Simulation summary

compound & symmetry & system & theory & remark & result \\
\hline
cubic SiSn & F-43m & - & HSE06+D3(BJ) & - & calculated lowest direct band-gap energy E_dir 1.409 eV \\
Sb2STe2 & - & two-dimensional structure, +0.75% biaxial strain in its plane & r²SCAN+D3(BJ) & doubtful & ionization potential 5.00 eV \\